Calculated properties

BaPdRhGe2 in I-4m2, indium substituting for palladium, 1 out of 5 by SG4 (remark: doubtful: it includes the strain energy of another functional's geometry) -> substitution energy E_sub 1.50 eV
φ-AgIn2 in I4/mcm, tantalum substituting for silver, 1 out of 8 by N12 -> substitution energy E_sub 1.46 eV
Ca2AgAl7 in C222, tin substituting for aluminum (site 4 of 5), 1 out of 21 by DFT-HSE06 -> substitution energy E_sub 0.13 eV
CdBi2 in I4122, Ag substituting for Cd, 1 in 8 by DFT-HSE06 -> substitution energy E_sub 0.80 eV
La8Sb5Te in I-4, molybdenum substituting for antimony (site 2 of 2), 1 out of 10 by DFT-HSE06 -> substitution energy E_sub 4.78 eV
PtPd3 in P-6m2, gallium substituting for platinum, 1 out of 9 by DFT-r2SCAN -> substitution energy E_sub -1.82 eV
NbW3Se6Te2 in P3m1, bismuth substituting for tellurium (site 1 of 2), 1 out of 6 by rev-vdW-DF2 (remark: doubtful: it includes the strain energy of another functional's geometry) -> substitution energy E_sub 1.55 eV
Fe2TlSe2 in I4/mmm, Cu substituting for Fe, 1 in 10 by DFT-r2SCAN (remark: doubtful: the cells may differ in a second way, such as a distortion that only some of them made, so their differences needn't come from the stated change) -> substitution energy E_sub -0.85 eV
WMo2CrN4 in P-6m2, oxygen substituting for nitrogen (next to 3 Mo and 3 W), 1 out of 16 by DFT-PBEsol -> substitution energy E_sub -0.22 eV
In8P3As2Sb3 in Cm, silicon substituting for phosphorus (site 1 of 3), 1 out of 9 by DFT-PBEsol (remark: doubtful) -> substitution energy E_sub 0.94 eV
LaScTl2Se4 in P2/m, tin substituting for scandium, 1 out of 4 by optB86b-vdW (remark: doubtful: it includes the strain energy of another functional's geometry) -> substitution energy E_sub 3.51 eV
NbB2 in P-3m1, selenium substituting for boron, 1 out of 36 by DFT-r2SCAN -> substitution energy E_sub 7.81 eV
Ca4MgAg in P4/mmm, cadmium substituting for silver, 1 out of 4 by DFT (LDA) (remark: doubtful: it includes the strain energy of another functional's geometry) -> substitution energy E_sub -0.11 eV
CrFeNi14 in P4/mmm, palladium substituting for nickel (site 1 of 5), 1 out of 28 by PET-OMat-S (machine-learned potential) -> substitution energy E_sub 0.17 eV
SrMgHfPt2 in I-4m2, palladium substituting for platinum, 1 out of 10 by DFT-HSE06 -> substitution energy E_sub 0.84 eV
sphalerite (ZnS), tantalum substituting for zinc, 1 out of 27 by BEEF-vdW (remark: doubtful: it includes the strain energy of another functional's geometry) -> substitution energy E_sub 3.45 eV
CaNi2O5 in Pmmn, Cu substituting for Ni, 1 in 8 by DFT-r2SCAN -> substitution energy E_sub 1.09 eV
CaPt4Ag in F-43m, cadmium substituting for silver, 1 out of 8 by MACE-MPA-0 (machine-learned potential) -> substitution energy E_sub -0.66 eV
chalcopyrite ZnSnAs2, palladium substituting for zinc, 1 out of 8 by DFT-PBEsol (remark: doubtful) -> substitution energy E_sub 0.65 eV
BaPd6Sb4 in P-6m2, bismuth substituting for antimony (9-fold site), 1 out of 12 by DFT-PBEsol -> substitution energy E_sub 0.68 eV
ZrCuAl2 in C2/m, tantalum substituting for zirconium (16-fold site), 1 out of 9 by DFT-HSE06 -> substitution energy E_sub 0.82 eV
TiPd2 in I4/mmm, sodium substituting for titanium, 1 out of 9 by r2SCAN+SOC -> substitution energy E_sub 2.72 eV
ScGaAl4N6 in P3m1, oxygen substituting for nitrogen (site 2 of 6), 1 out of 24 by MACE-MPA-0 (machine-learned potential) -> substitution energy E_sub -2.14 eV
Fe5Al8 in I-43m, tin substituting for iron (12-fold site), 1 out of 10 by DFT-PBEsol -> substitution energy E_sub 2.39 eV
Ti2MnIn in P4/mmm, thallium substituting for indium, 1 out of 8 by r2SCAN+SOC (remark: doubtful: it includes the strain energy of another functional's geometry) -> substitution energy E_sub 0.60 eV
Y2BiO2 in I4/mmm, zirconium substituting for bismuth, 1 out of 5 by DFT-HSE06 -> substitution energy E_sub 2.41 eV
Mg3Nb6O11 in P-3m1, boron substituting for oxygen (next to 1 Mg and 3 Nb), 1 out of 22 by SevenNet-l3i5 (machine-learned potential) -> substitution energy E_sub 6.00 eV
MgRh4Zn2Ge in P4/mmm, Ni substituting for Zn (site 2 of 2), 1 in 8 by DFT-r2SCAN -> substitution energy E_sub 1.34 eV
TaW7 in P4/mmm, niobium substituting for tantalum, 1 out of 4 by r2SCAN+rVV10 -> substitution energy E_sub 0.15 eV
VNiP in P-62m, arsenic substituting for phosphorus (3-fold site), 1 out of 9 by DFT-r2SCAN -> substitution energy E_sub 1.17 eV
Mg4IrPtAl2 in P-6m2, zinc substituting for platinum, 1 out of 4 by DFT-PBEsol -> substitution energy E_sub 2.15 eV
Zr3Ti3GaSb2 in P-62m, lead substituting for antimony, 1 out of 6 by DFT (LDA) (remark: doubtful: it includes the strain energy of another functional's geometry) -> substitution energy E_sub 1.42 eV